First-principles data

A disordered solid solution of V0.5Mo0.5 [Im-3m, no. 229] was studied in r2SCAN, where its energy of mixing equals -104.9 meV per atom, its solid-solution interaction parameter W equals -0.420 eV per shared site, its ρ_calc equals 8.48 g/cm³ and its excess volume over the linear Vegard interpolation between end members equals -0.2 %.

A disordered solid solution of Ga0.65Sc0.35TaO4 [P2/c, no. 13] was studied in r2SCAN, where its energy of mixing equals 8.3 meV per atom, its solid-solution interaction parameter W equals 0.219 eV per shared site, its ρ_calc equals 7.72 g/cm³ and its excess volume over the linear Vegard interpolation between end members equals 0.0 %.

Within r2SCAN, a disordered solid solution of Cu2HgSiSe3S [Pmn2_1, no. 31] is found to have an energy of mixing of 4.6 meV per atom, a solid-solution interaction parameter W of 0.049 eV per shared site, a ρ_calc of 5.99 g/cm³ and an excess volume over the linear Vegard interpolation between end members of 0.0 %.

A disordered solid solution of Ir0.254Al0.746 [Fm-3m, no. 225] was studied in r2SCAN, where its energy of mixing equals -466.1 meV per atom, its solid-solution interaction parameter W equals -2.460 eV per shared site, its ρ_calc equals 7.76 g/cm³ and its excess volume over the linear Vegard interpolation between end members equals -4.6 %.

A disordered solid solution of RuSi0.891Ge0.109 [P2_13, no. 198] was studied in r2SCAN, where its energy of mixing equals 5.0 meV per atom, its solid-solution interaction parameter W equals 0.102 eV per shared site, its ρ_calc equals 8.46 g/cm³ and its excess volume over the linear Vegard interpolation between end members equals 0.0 %.

A random alloy of GeSe1.5S0.5 [Fdd2] was studied in r2SCAN+rVV10, where its energy of mixing equals 2.7 meV per atom, its solid-solution interaction parameter W equals 0.021 eV per shared site, its ρ_calc equals 4.07 g/cm³ and its excess volume over the linear Vegard interpolation between end members equals 0.0 %.

Within r2SCAN, a disordered solid solution of Y1.5Bi0.5Ir2O7 [Fd-3m, no. 227] is found to have an energy of mixing of -4.5 meV per atom, a solid-solution interaction parameter W of -0.133 eV per shared site, a net spin magnetic moment per atom of 0.09 μB per atom, a ρ_calc of 9.20 g/cm³ and an excess volume over the linear Vegard interpolation between end members of -0.2 %.